DFT results

Crystal, Space group, Theory, Elastic shear modulus [GPa], Tensile modulus [GPa], measured
tetragonal RbNi2S2, "I4/mmm, tetragonal", DFT-r2SCAN, 32, 78, -
orthorhombic Fe2CoAl, "Immm, orthorhombic", DFT-r2SCAN, 94, 235, -
alpha-MnMoO4-type chromium orthovanadate, -, r2SCAN+U+rVV10, 62, 166, -
orthorhombic Sc4ZrN5, "Immm, orthorhombic", DFT-r2SCAN, 174, 414, -
tetragonal Tb2PdAl4Ge2, "I4/mmm, tetragonal", DFT-r2SCAN, 59, 146, -
orthorhombic CuPdAsSe2, "Cmc21, orthorhombic", DFT-r2SCAN, 30, 81, -
orthorhombic Ti4Ni2P3, "Amm2, orthorhombic", DFT-r2SCAN, 108, 272, -
monoclinic Ag4CdGe2S7, "Cc, monoclinic", r2SCAN+rVV10, 14, 38, -
cubic Ru2NbAl, "Fm-3m, cubic", r2SCAN+rVV10, 138, 350, -
AgSbTe, C2/m, r2SCAN+rVV10, 17, 43, -
Ti3V2Si3, P63/mcm, DFT-r2SCAN, 109, 267, -
rhombohedral BiSb3S6, "R3m, rhombohedral", r2SCAN+rVV10, 22, 56, -
rhombohedral hafnium nitride chloride, "R-3m, rhombohedral", r2SCAN+D4, 24, 62, -
Ti3SnC2 MAX phase, "P63/mmc, hexagonal", DFT-r2SCAN, 123, 297, "Young's modulus 245 GPa (312 MAX phase, polycrystal, 3 mN load, grains in multiphase sample, histogram peak, nanoindentation)"
orthorhombic Nb2PdSn, "Immm, orthorhombic", r2SCAN+rVV10, 51, 140, -
tetragonal NiGeTeO6, "P42nm, tetragonal", r2SCAN+U+rVV10, 111, 285, -
cubic MnCu3, "Pm-3m, cubic", DFT-r2SCAN, 53, 142, -
κ-phase Hf9W4Co, -, DFT-r2SCAN, 61, 161, -
monoclinic Mg2Ge3O8, "C2/m, monoclinic", r2SCAN+rVV10, 62, 164, -
trigonal La7ScTi8Sb8O48, "P312, trigonal", DFT-r2SCAN, 39, 105, -
CaZnBi2, I4/mmm, DFT-r2SCAN, 18, 47, -
tetragonal Cd4MnTe5, "I-4, tetragonal", DFT-r2SCAN, 14, 37, -
LiMnPO4, Pnma, r2SCAN+U, 46, 119, -
Cd3ZnSe4, P-43m, r2SCAN+rVV10, 17, 47, -